Simulation summary

## WNbTaZrS8 (space group Cm, No. 8)
optB88-vdW results
remark: doubtful: it includes the strain energy of another functional's geometry
energy of formation: -1.30 eV per atom